Calculated properties

With PBEsol+D3, we obtain for Ga2Al3N5 (Imm2) (remark: doubtful: it includes the strain energy of another functional's geometry) a ΔHf of -1.33 eV atom⁻¹.
Calculations on MgBi2O4 (C2/m) with MACE-MPA-0 (machine-learned potential) yield a ΔHf of -1.77 eV atom⁻¹.
With MACE-MPA-0 (machine-learned potential), we obtain for MgCd2Te3 (Cmc21) a ΔHf of -0.63 eV atom⁻¹.
Calculations on TiGeO4 (Pmn21) with DFT (r2SCAN) yield a ΔHf of -2.56 eV atom⁻¹.